r2SCAN run on non-crystalline In-Ga oxide of metal composition In:Ga = 3:1, In atom (bonded to 5 O and 1 H; to 6 O without the defect; 2.17 Å from the defect) at an O vacancy holding one H (charge +1; as H on metal; the missing O was bonded to 3 In and 1 Ga; nearest metals Ga at 1.8 Å, In at 2.2 Å, In at 2.3 Å, In at 2.8 Å and Ga at 3.4 Å) (remark: not checked against measurements; a learned potential made the glass; without the cell's charged background, about 0.2 eV higher per unit of positive charge; with the core hole its sign may differ) finished: initial-state In 1s binding-energy shift (relative to its element's mean in the defect-free film) = 0.39 eV, initial-state In 1s binding-energy shift (relative to the same atom without the defect) = 0.35 eV
r2SCAN run on amorphous In-Ga-Zn oxide (In:Ga:Zn = 3:1:1), Ga atom (bonded to 4 O; 2.38 Å from the defect) at interstitial H (charge -1; as a hydroxyl; nearest metals Ga at 2.4 Å, Ga at 2.4 Å, In at 3.0 Å, In at 3.0 Å and Zn at 3.3 Å) (remark: not checked against measurements; a learned potential made the glass; metals trap two of the electrons, and in HSE06 such forms are almost never as stable as charge +1; includes a lasting rearrangement of the glass; without the cell's charged background, about 0.2 eV higher per unit of positive charge; with the core hole its sign may differ) finished: initial-state Ga 1s binding-energy shift (relative to its element's mean in the defect-free film) = 0.14 eV, initial-state Ga 1s binding-energy shift (relative to the same atom without the defect) = -0.22 eV
TASK run on vacant Zn site near the interface of an amorphous HfO2 overlayer on amorphous InGaZn4O7, 2.2 Å into the a-InGaZn4O7 from interface 1 (remark: one site in one model; the glass itself may hold the carrier; the defect moves or rebonds away from this site; includes a wider rearrangement of the stack; the same calculation in HSE06 missed its lab check) finished: transition level above valence band of amorphous InGaZn4O7 (+1/-2) = 0.46 eV
r2SCAN+rVV10 run on bare (111)-oriented Al, band of the skeletal bend at N bonded to two Al and two C (mixed with the symmetric Al-N stretch of N bonded to two Al and two C; one mode per cell) at the reacting site before the step SiMe3* → SiMe2* + Me* (earlier: SiMe3(NMe2) dissociates at its bond to NMe2), cell covering 1.1 square nanometres finished: share of the named motion in the band = 29 %
r2SCAN+rVV10 run on bare Cu(111), surface Cu atom (bonded to 9 Cu, and to N of the adsorbate; 0.4 Å above the adsorbate-free surface's top heavy atom; one of 3 alike) beside intact adsorbed ZrCp(NMe2)3, coverage 0.67 per nm² finished: shortest bond length Cu-Cu = 2.55 Å, longest bond length Cu-Cu = 2.75 Å, bond length Cu-N (to the adsorbate) = 2.21 Å
PBE0-D3(BJ)//ωB97X-D3(BJ) run on gas-phase dissociation Co(CO)2(NO)(NMe3) → Co(CO)2(NMe3) + NO (remark: not checked against measurements) finished: bond dissociation energy at 0 K = 2.02 eV
r2SCAN run on Si vacancy near the SiO2/Si0.75Ge0.25(110) interface (Si0.75Ge0.25 strained to Si), distance 6.7 Å into Si0.75Ge0.25 from interface 1, 2 Ge + 2 Si coordinated site, E_F at VBM of Si0.75Ge0.25, elemental Si reference (remark: one site in one model; not checked against measurements) finished: formation energy (charge +1) = 3.76 eV, formation energy (charge 0) = 3.39 eV, formation energy (charge -1) = 3.70 eV, formation energy (charge -2) = 4.31 eV, formation energy (charge -3) = 5.33 eV
PBEsol run on P21/c Hf0.75Zr0.25O2 with 12.5% of the cations replaced by Sc, charge-balanced by O vacancies at 3.12% site concentration, cell and ions relaxed to zero stress, single Hf21Zr7Sc4O62 SQS cell (remark: not checked against measurements) finished: energy relative to the polar Pca21 phase = -52.5 meV per formula unit
HISS run on C on Si's site with added H near the interface of nitrided SiO2 on the polar faces of 4H-SiC, d = 0.7 Å into 4H-SiC, interface 1, 4H-SiC (0001) (Si face)/nitrided SiO2 (remark: one site in one model; one charge is only metastable; the passivant doesn't stay bonded at the defect; its depth differs with its charge; the same calculation in HSE06 missed its lab check) finished: transition level above valence band of 4H-SiC (+3/+2) = -0.78 eV, transition level above valence band of 4H-SiC (+3/+1) = -0.67 eV, transition level above valence band of 4H-SiC (+2/+1) = -0.56 eV
r2SCAN run on zincblende GaAs (F-43m, No. 216), defect pair of Cu substituting for Ga and Sn substituting for Ga, charge -1, atom: Sn with 4 As at 2.58 to 2.61 Å, part of the defect finished: Bader charge of Sn (ground state) = 0.79 e
DD-PBE0 on HSE06 geometries run on diamond (C), defect pair of substitutional Ge and a native C interstitial, charge +1, spin 1/2, about C1 symmetry, nucleus: C with 4 C at 1.50 to 1.56 Å, 2.28 Å from the atom with the most spin finished: isotropic ¹³C hyperfine coupling a = 30.5 MHz, axial ¹³C hyperfine coupling b (A∥ = a + 2b) = 5.09 MHz, net spin on the atom (in its Voronoi cell) = 0.038 electrons
r2SCAN+rVV10 run on substrate-free film of 2 cation layers cut parallel to (0001) from a wurtzite-type AlN crystal (P63mc), OH⁻/H⁺ adsorbed on the positive/negative polar surface, 3 of each per 2×2 supercell of area 33 Å² (remark: not checked against measurements; it may have no barrier to the lower form; only metastable) finished: surface stress along the cell's 6.20 Å edge (positive if tensile) = 0.24 N/m, surface stress perpendicular to the cell's 6.20 Å edge (positive if tensile) = 1.20 N/m, magnitude of the shear surface stress along the cell's 6.20 Å edge = 1.05 N/m